First-principles data

Task: estimate the r²SCAN+rVV10 result for the reaction NH2* → NH* + H* (decomposition of an adsorbed fragment; the group's H moves to a surface N atom that is three or more bonds from its site, and its N atom bonds to a surface In atom that is two bonds from its site) at two bonded surface atoms (In-NH2 and N-H) on otherwise uncovered (11-20) surface of InN (1.40 nm² supercell).
Answer: q_Bader of the reacting In atom at the TS 1.53 e and q_Bader of the reacting H atom at the TS 0.49 e